Q: What does rev-vdW-DF2 give for Zr in place of one Co atom 0.7 Å below the Si-terminated CoSi2(111) surface?
A: The Δz of Zr from the topmost clean-surface atoms (positive outward) is 0.01 Å, the distance of Zr from the ideal lattice position is 0.69 Å, the d_min(Zr–Si) is 2.68 Å, the net charge on zirconium (Bader partitioning) is 1.30 e and the maximum relaxation distance of any host atom is 0.68 Å.

Q: What does rev-vdW-DF2 give for the Si-terminated (112) slab of tetragonal MoSi₂ with Zr substituted at one Si site 4.4 Å below the surface?
A: The Δz of Zr from the topmost clean-surface atoms (positive outward) is -3.89 Å, the distance of Zr from the ideal lattice position is 0.46 Å, the d_min(Zr–Mo) is 2.59 Å, the d_min(Zr–Si) is 2.68 Å, the net charge on zirconium (Bader partitioning) is 1.22 e and the maximum relaxation distance of any host atom is 0.54 Å.

Task: estimate the rev-vdW-DF2 result for a substitutional Zr atom in the top layer of Ru(0001).
Answer: Δz of Zr from the topmost clean-surface atoms (positive outward) 0.41 Å, distance of Zr from the ideal lattice position 0.41 Å, d_min(Zr–Ru) 2.79 Å, net charge on zirconium (Bader partitioning) 1.36 e and maximum relaxation distance of any host atom 0.06 Å

Q: What does rev-vdW-DF2 give for Zr in place of one Al atom 2.3 Å below the Al-terminated θ-CuAl2(001) surface?
A: The Δz of Zr from the topmost clean-surface atoms (positive outward) is -2.20 Å, the distance of Zr from the ideal lattice position is 0.13 Å, the d_min(Zr–Cu) is 2.70 Å, the d_min(Zr–Al) is 2.86 Å, the net charge on zirconium (Bader partitioning) is 1.08 e and the maximum relaxation distance of any host atom is 0.33 Å.